Calculated properties

r²SCAN+rVV10//rev-vdW-DF2 run on the reaction Ni(tmeda)Cl* + AlH3Cl* → NiH(tmeda)Cl* + AlH2Cl* on Al-terminated NiAl(100), tmeda: tetramethylethylenediamine (remark: the same calculation in rev-vdW-DF2 missed its lab check) finished: barrier height from the separately adsorbed reactants = 0.03 eV
rev-vdW-DF2 run on reaction Ru(acac)2(CO)2* + O* → Ru(acac)2(CO)* + CO2* on Ru(0001) precovered with 5.0 O per nm², 1.59 nm² cell, acac: acetylacetonate (remark: this method missed its lab check on clean surfaces' barriers; the barrier may be too low, as DFT didn't follow the whole path; DFT didn't follow the whole path) finished: barrier height from the separately adsorbed reactants = 1.57 eV
r²SCAN+rVV10//rev-vdW-DF2 run on reaction of adsorbed MoO₂Br₂ with adsorbed Zn to give adsorbed MoO₂Br and adsorbed ZnBr on Mo(110) pre-covered with 14.3 Zn atoms per nm², slab cell with a surface area of 1.12 nm² (remark: the same calculation in rev-vdW-DF2 missed its lab check on clean surfaces' barriers; the top lies below the separated reactants or products) finished: barrier height from the separately adsorbed reactants = -0.02 eV
r²SCAN+rVV10//rev-vdW-DF2 run on the reaction CH2CCH(CH2)O* + O* → CH2CH(O)CCH* + OH* on Rh(100) (remark: the same calculation in rev-vdW-DF2 missed its lab check; a lower path, on which other bonds change too, may exist) finished: barrier height from the separately adsorbed reactants = 1.17 eV